We ran HSE on Rb2AgAsF6 (Fm-3m) and found that its calculated Eg (direct) is 4.693 eV.